Simulation summary

r2SCAN+U+rVV10 run on alpha-copper(II) orthovanadate finished: shear modulus = 37 GPa, E = 96 GPa
r2SCAN+rVV10 run on NaSc3Te4 (I4/mmm) finished: shear modulus = 35 GPa, E = 88 GPa
r²SCAN run on Mg2CdZn2Se5 (Imm2) finished: shear modulus = 21 GPa, E = 56 GPa
r²SCAN run on Ba2CuS3 (Pnma) (remark: the magnetic order is undecided) finished: magnetic moment = 0.00 μ_B/atom
r2SCANh run on AgIn2SbTe2 (I-4m2) finished: magnetic moment = 0.00 μ_B/atom
r²SCAN run on CaPdF6 (R-3) finished: D_calc = 3.82 g/cc, energy relative to competing phases = -84 meV/atom, atomisation energy per atom = 3.94 eV per atom; vs observed: density = 3.8 g/cm³ (LiSbF6 type, direct density measurement)
r2SCAN with the RPA's correction run on T2-MgAl2C2, point defect V_Al^0 finished: RPA-corrected E_f(V_Al) = 4.85 eV
r2SCAN+rVV10 run on K2CrO4 (potassium chromate(VI)) (Pnma), (011)-oriented surface, NM calculation finished: γ_surf = 0.46 J/m^2
r²SCAN run on Ba2MoO4 (I4/mmm), neutral O vacancy finished: net moment change per monovacancy (ΔM_vac) = 0.85 μB
an independent-particle absorption spectrum (r2SCAN, shifted to HSE06's gap) run on double perovskite tricalcium tellurate, gap: HSE06, wavelength: 589, thickness: 500 finished: computed optical absorption edge minus bandgap = 0.51 eV, n at 589 nm = 1.84, birefringence at a wavelength of 589 nm = 0.018
r²SCAN run on Ra5Ga6O14 (Cmc21), (112)-oriented surface (remark: may be polar) finished: γ_surf = 0.80 J/m^2
HSE06 run on Sr3Sc4O9 (R3) finished: computed electronic band gap = 5.13 eV
r2SCAN+U run on Cs2MnF5 (P4/mmm) finished: D_calc = 3.97 g/cc, energy relative to competing phases = -28 meV/atom
r2SCAN+rVV10 run on Gd2Hg (Pnma) finished: largest atomic magnetic moment = 7.34 μB, magnetisation μ0M = 0.00 T, absolute spin polarisation at the Fermi level = 0.00 %, energy of the lowest non-ferromagnetic order relative to the ferromagnetic state = -38 meV per magnetic atom
the study of a defect in HSE06 (with r2SCAN's lattice and size correction) run on Ca6SnO8 (Fm-3m), Bi on Ca's site finished: depth of the deepest CTL from the closest band edge (HSE06 hybrid functional) = 1.03 eV
r²SCAN run on β-niobium subcarbide, (11-22)-oriented surface finished: γ_surf = 2.92 J/m^2
r²SCAN run on Sn11OsO24 (Pmmm) finished: atomic volume = 12.0 Å³/atom
r2SCAN+U, at the ground state's structure run on Gd2O2(CO3) (gadolinium dioxycarbonate) (Cmcm) finished: estimated energy of the trivalent cerium 5d state below the bottom of the conduction band = 0.26 eV
r²SCAN run on NbRh (P4/mmm), (110)-oriented surface finished: γ_surf = 2.62 J/m^2
r²SCAN run on Ag2HgGeSeS3 (Cm) finished: magnetic moment = 0.00 μ_B/atom
the study of a defect (r2SCAN, along one configuration coordinate) run on MgAs2 (I4122), Zr on As's site finished: full width at half-maximum (FWHM) of the defect-related PL band at 300 K = 0.24 eV, defect Huang-Rhys factor S = 8.4
r2SCAN+rVV10 run on Sc3TlO (Pm-3m) finished: bulk modulus B0 = 111 GPa
r²SCAN run on W15IrB16 (C2) finished: E_form = -0.32 eV per atom
r²SCAN run on Mg3Zn12SiTe16 (I-4m2), (116)-oriented surface finished: γ_surf = 0.38 J/m^2
r²SCAN run on Pd5InAl2 (Cmmm), (131)-oriented surface finished: work function Φ = 4.34 eV
r2SCAN+rVV10 run on Ag2GeTeS2 (Cmc21) finished: D_calc = 5.37 g/cc, energy relative to competing phases = 46 meV/atom, atomisation energy per atom = 3.37 eV per atom
r2SCAN+D4 run on ordered Ta0.5Nb0.5S2 (Pm), (10-2)-oriented surface (remark: may be polar) finished: γ_surf = 0.64 J/m^2
r²SCAN run on ZnGaON (Pmc21) finished: atomic volume = 11.6 Å³/atom
HSE06, with the vacuum from r2SCAN+rVV10 run on RbHg(NO3)Br2 (P63/mmc), (0001)-oriented surface finished: IP (HSE06) = 6.77 eV, HSE06 electron affinity of the most stable surface = 2.53 eV
HSEsol run on Zn16Si16Sb31O (C2) finished: E_form = -0.04 eV per atom
r2SCAN+rVV10 run on Sr3In7Sn4 (Immm) finished: E_form = -0.39 eV per atom
HSE06 run on Cd3BeS4 (I-42m) finished: computed minimum direct energy gap = 2.71 eV